formula & symmetry & system & method & result \\
\hline
hexagonal Ru$_7$B$_3$ & P6$_3$mc & Pt atom occupying a Ru lattice site (Pt$_\text{Ru}$) (site 1 of 3), 1 in 28 & r²SCAN & density of states within about 0.4 eV of the Fermi level 0.822 states/eV per atom \\
monoclinic Zr$_2$MoWSi$_2$ & C2/m & - & BLYP & theoretical band gap 0.00 eV \\
monoclinic In$_2$GaP$_2$As(010) slab & Cm & 6.1 Å film & HSE03 & ionization potential 5.45 eV \\
monoclinic HfTa$_2$Se$_6$ & C2/m & 2D form, 1 layer & r²SCAN & work function 4.95 eV \\
monoclinic Pb$_3$Sn$_3$SeTe$_5$ & P2/m & Al atom occupying a Pb lattice site (Al$_\text{Pb}$) (next to 6 Te), 1 in 6 & LAK & theoretical gap between filled and empty levels 0.000 eV \\
La4Sn3 & I-43d & Al substituting for Sn, 1 in 12 & BEEF-vdW & density of states within about 0.4 eV of the Fermi level 0.777 states/eV per atom \\
trigonal Rb$_2$NaIrCl$_6$(11$\bar{2}$0) slab & P$\bar{3}$m1 & 14.0 Å film & PBEsol & surface energy 0.15 J/m² \\
orthorhombic SnSi$_2$Ge$_3$ & C222$_1$ & - & PBEsol & elastic Debye temperature 366.3 K \\
tetragonal FeCoNi$_2$Pt$_4$ & I4/mmm & - & MACE-MPA-0 (machine-learned potential) & volume 13.6 Å³ per atom \\
tetragonal IrPd$_3$ & I4/mmm & neutral Pd on the Ir site (Pd$_\text{Ir}$), 32-atom cell, Ir-rich & r²SCAN & defect formation energy -0.92 eV \\
tetragonal Cs$_2$SnBr$_4$I$_2$(100) slab & I4/mmm & 15.9 Å film & HSE06 & ionization potential 7.00 eV \\
W4Mo3 & R3m & - & EAM (force field) & elastic constant C44 145.5 GPa; Poisson's ratio (Hill average) 0.291; longitudinal speed of sound in a polycrystal 5.622 km/s; transverse speed of sound in a polycrystal 3.050 km/s; elastic Debye temperature 403.2 K \\